Calculated properties

SiO2(101) (α-cristobalite, single SiOH: 4.9 nm⁻²), surface O atom (bonded to Si, and to Hf of the adsorbate; 0.4 Å below the adsorbate-free surface's top heavy atom) beside the adsorbed product of the step Hf-O-H* + ZnEt2 → Hf-O-ZnEt* + C2H6 (earlier: HfCl4 binds at O-H and loses Cl as HCl, then H2O replaces the grafted group's Cl with OH, releasing HCl (three times)), coverage 0.61 × 10¹⁴ cm⁻² / PBEsol ΔSCF on r²SCAN+rVV10 geometries (remark: its lab check passed, but had no case like this; the product may have lower forms) / oxygen 1s ionisation energy referred to the adsorbate-free surface's vacuum level after calibration against a single measured line 537.23 eV / O 1s relative binding energy (substrate line set to zero) -0.71 eV
hydroxylated monoclinic HfO2(-111), with 2.3 terminal OH and 2.3 bridging OH per nm², surface O atom (bonded to 3 Hf, and to Hf of the adsorbate; 1.3 Å below the adsorbate-free surface's top heavy atom) beside the adsorbed product of the step O-H* + Hf(OMe)4 → O-Hf(OMe)3* + MeOH, coverage 0.76 per nm² / PBEsol ΔSCF on r²SCAN+rVV10 geometries (remark: its lab check passed, but had no case like this; the product may have lower forms) / oxygen 1s ionisation energy referred to the adsorbate-free surface's vacuum level after calibration against a single measured line 535.44 eV / O 1s relative binding energy (substrate line set to zero) 0.09 eV
pristine am-InGaZnO4 surface, surface O atom (bonded to 2 Ga; 0.4 Å below the surface's top heavy atom) / HSE06 ΔSCF on r²SCAN+rVV10 geometries (remark: its lab check passed, but had no case like this; one small patch, and a learned potential made the glass) / O 1s binding energy (referenced to the vacuum level, calibrated to one measured line) 535.72 eV / O 1s relative binding energy (substrate line set to zero) -0.33 eV
amorphous Al2O3 surface with OH at an areal density of 7.2 nm⁻², surface O atom (bonded to H and Al, and to W of the adsorbate; 0.1 Å below the adsorbate-free surface's top heavy atom) beside intact adsorbed WF6, coverage 0.90 × 10¹⁴ cm⁻² / r²SCAN ΔSCF on r²SCAN+rVV10 geometries (remark: its lab check passed, but had no case like this; one small patch, and a learned potential made the glass; the surface is metastable, as it has a lower form; a bond of the surface opens) / oxygen 1s ionisation energy referred to the adsorbate-free surface's vacuum level after calibration against a single measured line 538.17 eV / O 1s relative binding energy (substrate line set to zero) 2.14 eV / O 1s CLS in the initial-state approximation, relative to the substrate peak 1.54 eV / relaxation contribution to the O 1s chemical shift with respect to the substrate peak 0.60 eV
amorphous HfO2 on amorphous In3GaZn2O8, mean line of the regular O atoms inside the amorphous HfO2 in a stack / r²SCAN ΔSCF on HSE06 geometries (remark: one small model of the interface; includes this model's interface dipole) / O 1s binding energy relative to the valence band maximum of amorphous In3GaZn2O8, calibrated to one measured peak 528.54 eV
AlN(0001) with 0.75 ML OH and 0.25 ML H2O together capping every top Al atom, surface O atom (bonded to H and Al; accepting an H bond from O, donating an H bond to Cl; level with the adsorbate-free surface's top heavy atom) beside intact adsorbed HfCl4, coverage 1.00 × 10¹⁴ cm⁻² / HSE06 ΔSCF on r²SCAN+rVV10 geometries (remark: its lab check passed, but had no case like this; the slab has an unscreened polarization field; the surface is metastable, as it has a lower form; the slab's own field lowers the top's lines by roughly 0.55 eV against the substrate's; at best metastable, as a reacted form is lower; a bond of the surface opens) / oxygen 1s ionisation energy referred to the adsorbate-free surface's vacuum level after calibration against a single measured line 536.12 eV
NiAl(110) (clean surface), O atom (bonded to 2 H, and to Al of the surface) of intact adsorbed H2O, coverage 1.08 × 10¹⁴ cm⁻² / RPBE ΔSCF on r²SCAN+rVV10 geometries (remark: its lab check passed, but had no case like this) / BE(O 1s) relative to the Fermi edge with single-line experimental calibration 534.09 eV
MIM structure with a monoclinic ZrO2(010) dielectric and TiN(001) electrodes, O atom (bonded to 3 Zr at 2.13 to 2.35 Å and 1 Ti at 2.15 Å; 2.2 Å into the monoclinic ZrO2(010) from the electrode's outer plane) in a stack / PBEsol ΔSCF on r²SCAN geometries (remark: atoms' shifts narrowly missed their lab check; one small model of the interface; the stack has a lower, rebuilt form; the stack's own moments are left out; the oxide's binding energies are probably too high) / O 1s XPS peak position in binding energy (EF = 0, calibrated to one measured peak) 531.23 eV
Ir(111), with a quarter layer of O in fcc hollows (2×2), O atom (bonded to H and C, and to Ir of the surface; donating an H bond to O) of intact adsorbed MeOH, coverage 0.98 per nm² / PBEsol ΔSCF on r²SCAN+rVV10 geometries / BE(O 1s) relative to the Fermi edge with single-line experimental calibration 533.06 eV
clean Mo(110), O atom (bonded to N, and to Mo of the surface) of intact adsorbed N2O, coverage 0.89 × 10¹⁴ cm⁻² / PBEsol ΔSCF on r²SCAN+rVV10 geometries (remark: at best metastable, as a reacted form is lower) / BE(O 1s) relative to the Fermi edge with single-line experimental calibration 530.88 eV
a-Al2O3/a-InGaZn4O7 stack, mean line of the regular O atoms inside the amorphous InGaZn4O7 in a stack / HSE06 ΔSCF (remark: one small model of the interface) / O 1s binding energy relative to the valence band maximum of amorphous InGaZn4O7, calibrated to one measured peak 527.95 eV
Mo(110)–amorphous Al2O3–Mo(110) junction with O added at an areal density of 6.2 nm⁻², O atom (bonded to 3 Al at 1.77 to 2.07 Å; 1.7 Å from the defect's centre; 3.1 Å into the amorphous Al2O3 from the electrode's outer plane) at an O vacancy (3.9 Å into the amorphous Al2O3 from the electrode's outer plane) in a stack / PBEsol ΔSCF on r²SCAN geometries (remark: atoms' shifts narrowly missed their lab check; one small model of the interface; the stack has a lower, rebuilt form; includes a wider rearrangement of the stack; the oxide's binding energies are probably too high) / O 1s XPS peak position in binding energy (EF = 0, calibrated to one measured peak) 531.84 eV
(2×2)-O/Ru(0001) (0.25 ML, hcp hollow), surface O atom (bonded to 3 Ru, and to Sn of the adsorbate; level with the adsorbate-free surface's top heavy atom) beside reacted SnCl4 (split into Cl3Sn (on O and Ru) and Cl (on Ru)), coverage 0.99 × 10¹⁴ cm⁻² / RPBE ΔSCF on r²SCAN+rVV10 geometries (remark: its lab check passed, but had no case like this; other products may be lower) / BE(O 1s) relative to the Fermi edge with single-line experimental calibration 530.89 eV
(2×1)-reconstructed Si(100) surface with one Si–OH and one Si–H per dimer, all Si–OH on the same side of the row, O atom (in ClMoO2; bonded to Mo; one of 2 alike) of the adsorbed product of the step O-H* + MoO2Cl2 → O-MoO2Cl* + HCl, coverage 0.85 × 10¹⁴ cm⁻² / HSE06 ΔSCF on r²SCAN+rVV10 geometries (remark: its lab check passed, but had no case like this; the product may have lower forms; less sure, as electrons probably drifted into a level that the hole pulls down) / oxygen 1s ionisation energy referred to the adsorbate-free surface's vacuum level after calibration against a single measured line 535.45 eV
Si(001)–HfO2 interface, mean line of the regular O atoms inside the amorphous HfO2 in a stack / r²SCAN ΔSCF on HSE06 geometries (remark: one small model of the interface) / O 1s binding energy relative to the Si valence band maximum, calibrated to one experimental peak 530.26 eV
TiN(001)/m-HfO2(010)/TiN(001) stack with 7.5 extra O atoms per nm², O atom (bonded to 3 Hf at 1.99 to 2.23 Å; 2.2 Å from the defect's centre; 3.8 Å into the monoclinic HfO2(010) from the electrode's outer plane) at an O vacancy (1.6 Å into the monoclinic HfO2(010) from the electrode's outer plane) in a stack / PBEsol ΔSCF on r²SCAN geometries (remark: atoms' shifts narrowly missed their lab check; one small model of the interface; a lower structure may be missing; the oxide's binding energies are probably too high) / O 1s XPS peak position in binding energy (EF = 0, calibrated to one measured peak) 530.99 eV
TiN(111) with a mixed O/OH termination (O:OH = 2:1) filling all sites of the next N layer, surface O atom (bonded to 3 Ti; 0.1 Å below the adsorbate-free surface's top heavy atom; one of 3 alike) beside reacted Sn(NMe2)4 (split into C6H20N3Sn (with H2 from the slab, with no bond to the surface) and C2H7N (with H from the slab, with no bond to the surface)), coverage 1.08 × 10¹⁴ cm⁻² / PBEsol ΔSCF on r²SCAN+rVV10 geometries (remark: its lab check passed, but had no case like this; an idealized termination; other products may be lower) / BE(O 1s) relative to the Fermi edge with single-line experimental calibration 530.15 eV
bare (-111) surface of monoclinic ZrO2, surface O atom (bonded to 3 Zr, and to Hf of the adsorbate; 0.6 Å below the adsorbate-free surface's top heavy atom) beside the adsorbed product of the step Hf(NEtMe)4 → Hf(NEtMe)3* + NEtMe*, coverage 0.75 × 10¹⁴ cm⁻² / HSE06 ΔSCF on r²SCAN+rVV10 geometries (remark: its lab check passed, but had no case like this; the product may have lower forms) / oxygen 1s ionisation energy referred to the adsorbate-free surface's vacuum level after calibration against a single measured line 535.59 eV / O 1s relative binding energy (substrate line set to zero) 0.41 eV
gaseous tris(tert-butoxy)(hydroxy)silane (Si(OH)(OtBu)3), O atom (bonded to H and Si), single molecule in vacuum / PBEsol ΔSCF on r²SCAN+rVV10 geometries / O 1s binding energy (referenced to the vacuum level, calibrated to one measured line) 538.11 eV / O 1s XPS peak shift in binding energy, referenced to O with 2 bonded H neighbours in H2O vapour -1.79 eV